compound  system  functional  remark  result
the reaction SiHF3* → SiHF2* + F* on Mo(321)  -  optB88-vdW//rev-vdW-DF2  not checked against measurements  reaction energy (each species adsorbed separately) -2.04 eV
bare Ru(0001) slab  reaction [C6H15O3Si]* + HfCp(NMe2)3 → NMe2* + [C6H15O3Si]Hf(C5H5)(NMe2)2* (HfCp(NMe2)3 = (cyclopentadienyl)tris(dimethylamido)hafnium) at a full inhibitor layer of trimethoxy(propyl)silane (bound by Si(nPr)(OMe)3 → SiC6H15O3* + ½ H2; 1.9 per nm²), surface cell area 1.57 nm²  r2SCAN+rVV10  not checked against measurements  reaction energy (from the separated reactants to the adsorbed products) 0.46 eV